Calculated properties

Ge$_{4}$Ti$_{3}$Zr$_{2}$ [P2$_{1}$/c], +2.4% biaxial strain in the (001) plane by PBEsol -> near-Fermi-level density of states (DOS, window half-width ≈ 0.4 eV) 0.622 states/eV per atom, total energy per atom referenced to zero strain 16.68 meV per atom, mean biaxial stress (tension positive) 6.857 GPa
Pt$_{2}$S$_{2}$SeSn [C2/m] by r2SCAN+rVV10 -> near-Fermi-level density of states (DOS, window half-width ≈ 0.4 eV) 0.236 states/eV per atom
ordered Ti$_{2}$Zn$_{0.5}$Cd$_{0.5}$ [Pmmn] by HISS -> near-Fermi-level density of states (DOS, window half-width ≈ 0.4 eV) 0.399 states/eV per atom
ordered Sn$_{0.5}$Ge$_{0.4375}$Si$_{0.0625}$ [P3m1], +1.5% biaxial strain in the (11-20) plane, other dimensions held by PBEsol -> near-Fermi-level density of states (DOS, window half-width ≈ 0.4 eV) 0.165 states/eV per atom, total energy per atom referenced to zero strain 4.375 meV per atom, mean biaxial stress (tension positive) 1.733 GPa